* second transition state in the aqueous cleavage of the Si-Si bond of Si(OH)3-SiH2PH2 (a cluster model of phosphorus-doped silicon) by HF, 3 further explicit waters, etchant at 1 mol/L, associative path; at this point: Si-Si breaks: B3LYP-D4/C-PCM Si-Si distance (bond to the leaving group) 3.065 Å, magnitude of the imaginary frequency 110 cm-1
* oxygen vacancy (V_O) close to the interface between amorphous La2O3 and amorphous HfO2, 1.5 Å deep in the a-La2O3 layer measured from interface 2, bonded to 1 Hf and 2 La: r2SCAN meta-GGA (remark: one site in one model; the glass itself may hold the carrier; a lower structure may be missing; the same calculation in HSE06 missed its lab check) transition level above valence band of amorphous La2O3 (+2/+1) 2.96 eV
* rearranged form of bare monoclinic ZrO2(001), after replacing 8.4 O per nm² by S, A = 1.07 nm² per surface cell: r2SCAN+rVV10 (remark: a rebuilt layer, which a real surface needn't reach) mean Bader charge before the modification (surface Zr bonded to 2 S of the added atoms) 2.61 e, mean Bader charge after the modification (surface Zr bonded to 2 S of the added atoms) 2.45 e, mean length of the intact back bonds to O before the modification (surface Zr bonded to 2 S of the added atoms) 2.190 Å, mean length of the intact back bonds to O after the modification (surface Zr bonded to 2 S of the added atoms) 2.215 Å
* hafnium diboride (HfB2) (P6/mmm, no. 191), Mg_i migration: PBEsol on r2SCAN geometries (remark: not checked against measurements; may not be converged with the cell's size) solution energy at the highest saddle (against bulk Mg) 13.67 eV
* amorphous ternary oxide containing gallium and zinc in a mole ratio of 2 to 1, O vacancy holding one H (charge 0; as H on metal; the missing O was bonded to 2 Ga and 1 Zn; nearest metals Zn at 1.7 Å, Ga at 2.1 Å, Ga at 2.5 Å, Ga at 3.0 Å and Ga at 3.2 Å): r2SCAN meta-GGA (remark: not checked against measurements; a learned potential made the glass; it may ionize in a larger cell; this form is never the stable one in HSE06) standard deviation of the whole ESR pattern from In, Ga and H hyperfine splittings 115.9 mT, standard deviation of the whole ESR pattern from In, Ga and H hyperfine splittings (without the nucleus that adds most) 3.0 mT, participation ratio of the spin (as a share of a cell of about 170 atoms) 0.026
* Al3Pt2 (P-3m1, no. 164): RPBE on rescaled r2SCAN geometries (remark: not checked against measurements) bulk ballistic conductance per area at 300 K (along [1-100]) 0.476 ×10¹⁵ S/m²
* pristine (110) facet of rutile-phase GeO2, etch step CH3Cl(g) → CH3 (on 1 O) + Cl (on 1 Ge) (CH3Cl breaking its C-Cl bond), 1.07 nm² slab model: r2SCAN+rVV10 (remark: sensitive to the slab's thickness) highest occupied level of the slab (before the step, relative to vacuum) -8.28 eV, lowest unoccupied level of the slab (before the step, relative to vacuum) -6.02 eV, change in the cell's outward dipole (at the transition state, from the surface before the step) 0.74 e Å
* InSb (F-43m) with Be replacing 1.56% of the In atoms (2.3×10²⁰ cm⁻³), periodically repeated neutral impurity, at the pure host's r2SCAN+rVV10 lattice constants, SOC not included: r2SCAN meta-GGA (remark: the same calculation in HSE06 missed its lab check) calculated change in the band gap (undoped host with as many holes in jellium) 0.002 eV, rise of the absorption edge (undoped host with as many holes in jellium) 0.259 eV, optical effective mass (undoped host with as many holes in jellium) 0.365 m_e, unscreened plasma energy (undoped host with as many holes in jellium) 0.922 eV
* elemental silicon (Si) (Fd-3m, no. 227), Hf interstitial at the perfect screw (0°) dislocation, Burgers vector 1/2⟨110⟩, line along ⟨110⟩, core structure: glide set, reconstructed with a double period, one defect per 15.4 Å of line: r2SCAN meta-GGA (remark: this method missed its lab check) binding energy to the dislocation (positive if they attract, Fermi level 0.21 eV above the valence band) 1.54 eV, binding energy to the dislocation (positive if they attract, Fermi level 0.57 eV above the valence band) 1.90 eV
* β-Si3N4(0001) surface with 6.0 OH and 6.0 NH groups per nm², Zr atom (bonded to 4 Cl, and to O of the surface) of intact adsorbed ZrCl4, surface coverage 0.67 nm⁻²: HSE06 ΔSCF on r2SCAN+rVV10 geometries (remark: not checked against measurements; the surface is metastable, as it has a lower form; a bond of the surface opens; less sure for a transition metal in a compound) core-level Zr 3d5/2 binding-energy shift (relative to Zr bonded to 4 Cl in gaseous ZrCl4) -1.26 eV
* hafnium(IV) oxide (HfO2) (Pca21, no. 29), N_O-Si_Hf pair, charge +1, at a 3-fold site of O, C1 symmetry, atom: the defect's Si, with 3 O and 1 N as neighbours: r2SCAN meta-GGA single-atom (Einstein) wavenumber (stiffest axis, with all other atoms held) 658 cm-1, single-atom (Einstein) wavenumber (middle axis, with all other atoms held) 598 cm-1, single-atom (Einstein) wavenumber (softest axis, with all other atoms held) 494 cm-1
* β-ZrF4(100) with one added ZrF4 unit, reaction Zr* + 4 F* + 3 Hdmae(g) → ZrF(dmae)3(g) + 3 HF(g) (dmae = 2-dimethylaminoethoxide) at the added Zr atom (originally bonded to 6 F), 1.54 nm² cell: HSE06-D3(BJ)//r2SCAN+rVV10 (remark: r2SCAN+rVV10 missed its lab check on which materials etch) overall reaction energy per atom removed 1.81 eV
* SiO2 on Si(001) under 1.5% biaxial tension, Si atom (bonded to 3 Si at 2.41 to 2.52 Å; 1.8 Å from the defect's centre; 8.4 Å into the Si from the interface) at a Si vacancy (charge -1; spin moment 1 μB; 7.6 Å into the Si from the interface) in a stack: PBEsol ΔSCF on HSE06 geometries (remark: atoms' shifts narrowly missed their lab check; one small model of the interface; the mean of any spin-split line; the frozen core made Si's shifts 12% too large in test molecules) core-level Si 2p binding-energy shift (relative to the mean line inside the Si without the defect) 0.07 eV
* CH3 on Al/Co-terminated CoAl(110) at a CH3 precoverage of 7.7 per nm², lateral cell area: 0.91 nm²: RPBE//rev-vdW-DF2 (remark: the same calculation in rev-vdW-DF2 missed its lab check on clean surfaces; the program warned about an electronic state) adsorption energy (negative if bound) -0.61 eV, change in adsorption energy from the clean surface (positive if weaker) 1.08 eV
* amorphous ternary oxide containing indium and zinc in a mole ratio of 1 to 2, O atom (bonded to 1 In and 3 Zn at 1.99 to 2.11 Å), quenched, defect-free, sample ID 4: HSE06 on r2SCAN geometries (remark: such values missed their lab check; a learned potential made the glass; the sign means little, as η is near 1) quadrupole coupling C_Q of ¹⁷O -2.80 MHz
* CH3CHOH adsorbed on Ru(0001) precovered with 1.9 chd per nm², 1.59 nm² cell, chd: 1,3-cyclohexadiene: rev-vdW-DF2 (remark: this method missed its lab check on clean surfaces) formation energy (against CH4(g), H2O(g) and H2(g)) 1.37 eV